Computed values

compound  space group  case  theory  result  expt.
Fe1 Ta2 W1  P4/mmm  magnetic ordering: ferromagnetic  DFT-PBEsol  volume 15.3 A^3/atom  -
Y2Sb  P4/nmm  -  DFT (LDA)  formation energy -0.91 eV/atom  -
Ba1 O3 Zn2  Immm  -  SevenNet-l3i5 (machine-learned potential)  volume 13.9 A^3/atom  -
As1 B1 Ga4 N4  R3m  P = 1 GPa  DFT-r2SCAN  volume 12.5 A^3/atom  -
Ni2 Rh7  P-31m  -  MACE-MPA-0 (machine-learned potential)  C44 109.4 GPa; νH 0.294; longitudinal sound velocity vl (polycrystalline) 6.138 km/s; transverse sound velocity vt of the polycrystalline aggregate 3.316 km/s; Debye temperature ΘD from the average sound velocity 461.4 K  -
lead metagermanate  Pmmn  -  SCAN  calculated Eg 2.82 eV  PbGeO3 (phase not stated): optical gap = 3.94 eV (powder, nanostructure, flower-like microstructures of nanorods 100-300 nm wide, optical absorption edge)
IrRh5Al8  P2/m  -  DFT-PBEsol  calculated Eg 0.00 eV  -
CoIrCuZn  F-43m  -  DFT-PBEsol  net spin moment 0.53 μB per atom  -